Simulation summary

* orthorhombic Mg8Pd2Sn (#44), 119Sn Mössbauer parameters: r2SCAN isomer shift against CaSnO3 or SnO2 (Sn) 1.95 mm/s, quadrupole splitting (Sn) -0.16 mm/s, field gradient Vzz (Sn) 1.92 ×10²¹ V/m², field gradient's asymmetry (Sn) 0.31
* orthorhombic Y3MgRhIr2Sn2 (#38), 119Sn Mössbauer parameters: r2SCAN isomer shift against CaSnO3 or SnO2 (Sn) 1.66 mm/s, quadrupole splitting (Sn) -0.34 mm/s, field gradient Vzz (Sn) 4.06 ×10²¹ V/m², field gradient's asymmetry (Sn) 0.08
* monoclinic Cu3SnSeS3 (#8), 119Sn Mössbauer parameters: r2SCAN isomer shift against CaSnO3 or SnO2 (Sn) 1.74 mm/s, quadrupole splitting (Sn) 0.09 mm/s, field gradient Vzz (Sn) -1.00 ×10²¹ V/m², field gradient's asymmetry (Sn) 0.41
* hexagonal La3PdSn3Ge2 (#189), 119Sn Mössbauer parameters: r2SCAN isomer shift against CaSnO3 or SnO2 (Sn) 2.19 mm/s, quadrupole splitting (Sn) 1.13 mm/s, field gradient Vzz (Sn) -12.6 ×10²¹ V/m², field gradient's asymmetry (Sn) 0.73
* Ruddlesden-Popper Ba2SnO4, 119Sn Mössbauer parameters: r2SCAN isomer shift against CaSnO3 or SnO2 (Sn) 0.20 mm/s, quadrupole splitting (Sn) 0.81 mm/s, field gradient Vzz (Sn) -9.76 ×10²¹ V/m², field gradient's asymmetry (Sn) 0.00
* rhombohedral LaMg2Cu2Sn2 (#166), 119Sn Mössbauer parameters: r2SCAN isomer shift against CaSnO3 or SnO2 (Sn) 1.66 mm/s, quadrupole splitting (Sn) -0.29 mm/s, field gradient Vzz (Sn) 3.48 ×10²¹ V/m², field gradient's asymmetry (Sn) 0.00
* Sc4Pt2Sn (P63/mmc), 119Sn Mössbauer spectrum: r2SCAN isomer shift against CaSnO3 or SnO2 (Sn) 1.99 mm/s, quadrupole splitting (Sn) -1.60 mm/s, field gradient Vzz (Sn) 19.3 ×10²¹ V/m², field gradient's asymmetry (Sn) 0.00
* monoclinic ordered SrSn0.5Ge0.5Te2 (#10), 119Sn Mössbauer parameters: r2SCAN+rVV10 isomer shift against CaSnO3 or SnO2 (Sn) 3.83 mm/s, quadrupole splitting (Sn) -0.12 mm/s, field gradient Vzz (Sn) 1.50 ×10²¹ V/m², field gradient's asymmetry (Sn) 0.02